Simulation summary

Formula; Symmetry; System; Functional; Remark; Result; experiment
Pt2SSe3; P2/m; -4.5% uniaxial deformation along [010], cell otherwise fixed; PBE+D3(BJ); doubtful: the average over energy may be far from the value at the Fermi level itself, and can even change the other way; density of states within about 0.4 eV of the Fermi level 0.243 states/eV per atom; -
Fe13Sn3; Pm-3m; under an applied pressure of 2.5 GPa; PBE; -; calculated band gap 0.0 eV; -
Hf3ZrC4; P4/mmm; -; PET-MAD-S 1.6 (machine-learned potential); -; volume 13 Å³ per atom; -
aluminium nitride (AlN); -; -; LDA; -; elastic Debye temperature 928.1 K; Debye temperature = 1150 K (wurtzite)
HgZn5S6; P3m1; -; Stillinger-Weber (force field); -; elastic constant C44 20.89 GPa; -
SnGePb4; P3m1; at 1.5 GPa; PBEsol; -; density of states within about 0.2 eV of the Fermi level 0.216 states/eV per atom; -
Ta5VC6; P-3m1; -1.5% uniaxial strain parallel to [11-20]; vdW-DF-cx; -; calculated band gap 0.0 eV; -
WMo6; Fmmm; (001) in-plane biaxial strain of +2.25%, no out-of-plane cell relaxation; r²SCAN+rVV10; -; "density of states within about 0.2 eV of the Fermi level 0.527 states/eV per atom; energy relative to the unstrained cell 29.95 meV/atom; mean in-plane stress, positive in tension 13.10 GPa"; -
ZnP3; R-3m; -; r²SCAN; -; "density 3.814 g/cm³; mean distance to the nearest neighbour 2.262 Å; lattice constant a 7.111 Å; lattice constant c 9.442 Å; mean distance from the Zn site to its 6 nearest neighbours 2.623 Å"; -
germanium monoselenide (GeSe); -; nanosheet, lattice fixed to that of GeS; optB88-vdW; doubtful: it relaxed to a cell whose proportions differ from the given one's by over 8%; lowest optical phonon at the zone centre (negative if imaginary) 59.39 cm⁻¹; -
Mn2HgTe3; I-4m2; opposite spins on successive (110) layers; PBEsol; -; calculated band gap 0.7 eV; -
GeSi2; Cm; +2% uniaxial strain parallel to [010]; HSE06@PBE; -; calculated band gap 0.8 eV; -